DFT results

With ωB97X-D3(BJ), we obtain for gaseous RhCp(C2H4)(CO)⁺ (doublet, cation of: carbonyl(cyclopentadienyl)(ethylene)rhodium) a zero point energy (ZPE) of 4.040 eV.